When O-site C in rutile SnO$_{2}$ (charge +3, spin 1/2, about C1 symmetry, nucleus: O with 3 Sn at 2.03 to 2.12 Å, 2.75 Å from the atom with the most spin) is calculated with PBEsol on HSE06 geometries (remark: this charge is never the stable one; a lower, rearranged state exists), the ¹⁷O A$_{iso}$ is -20.0 MHz, the electron–nuclear dipolar coupling constant T for ¹⁷O (A∥ = A$_{iso}$ + 2T) is -9.94 MHz, the ¹⁷O quadrupole coupling constant is 6.29 MHz and the spin-up minus spin-down electron count in the atom's Voronoi cell is 0.062 electrons.

When the complex formed by In-site Mg and O-site N in c-In$_{2}$O$_{3}$ (charge +1, spin 1/2, on the In site with 6 O at a mean 2.19 Å, about C1 symmetry, nucleus: O with 4 In at 2.14 to 2.24 Å, 2.72 Å from the atom with the most spin) is calculated with PBEsol on HSE06 geometries, the ¹⁷O A$_{iso}$ is -14.6 MHz, the electron–nuclear dipolar coupling constant T for ¹⁷O (A∥ = A$_{iso}$ + 2T) is -7.39 MHz, the ¹⁷O quadrupole coupling constant is 1.73 MHz and the spin-up minus spin-down electron count in the atom's Voronoi cell is 0.045 electrons.

When Hf-site Ti in ferroelectric orthorhombic HfO$_{2}$ (charge -2, spin 1, about C1 symmetry, nucleus: O with 3 Hf at 2.03 to 2.14 Å, 3.55 Å from the atom with the most spin) is calculated with DD-PBE0 on HSE06 geometries (remark: the electron may be partly the host's own), the ¹⁷O A$_{iso}$ is -2.69 MHz, the electron–nuclear dipolar coupling constant T for ¹⁷O (A∥ = A$_{iso}$ + 2T) is -0.62 MHz, the ¹⁷O quadrupole coupling constant is 1.55 MHz and the spin-up minus spin-down electron count in the atom's Voronoi cell is 0.013 electrons.

When the complex formed by Al-site Ga and interstitial Cu in alpha-Al$_{2}$O$_{3}$ (charge +2, spin 1/2, about C1 symmetry, nucleus: O with 4 Al at 1.89 to 2.07 Å and 1 Cu at 2.04 Å, 2.04 Å from the atom with the most spin) is calculated with HSE06, the ¹⁷O A$_{iso}$ is -4.16 MHz, the electron–nuclear dipolar coupling constant T for ¹⁷O (A∥ = A$_{iso}$ + 2T) is -3.81 MHz, the ¹⁷O quadrupole coupling constant is 2.20 MHz, the η is 0.42, the spin-up minus spin-down electron count in the atom's Voronoi cell is 0.013 electrons and the s contribution to the site's PAW-sphere spin magnetisation is 0.001 electrons.